DFT results

[r2SCAN+U and HSE06] Mg2MnTaO6 (No. 1): static permittivity = 18
[r²SCAN] Sr4CaO5 (I4/m): rms displacement along one axis at 298 K (Sr) = 0.075 Å, rms displacement along one axis at 298 K (Ca) = 0.083 Å, rms displacement along one axis at 298 K (O) = 0.088 Å
[HSE06 + SOC] MgCuP (No. 62), positive charge carriers (holes): Seebeck coefficient at 600 K (doping 1e+18 per cm³) = 417 μV/K, Seebeck coefficient at 600 K (doping 1e+19 per cm³) = 366 μV/K, Seebeck coefficient at 600 K (doping 1e+20 per cm³) = 183 μV/K, Seebeck coefficient at 600 K (doping 1e+21 per cm³) = 56 μV/K
[HSE] pyrargyrite (silver orthothioantimonite) (No. 161): electronic permittivity = 7.18, refractive index = 2.68, birefringence = 0.182, reflectance below the gap = 0.208, electronic polarisability = 25.7 Å³ per formula unit; vs experiment: refractive index 3.1 (pyrargyrite, at 589 nm), size of the birefringence 0.203 (pyrargyrite, at 589 nm)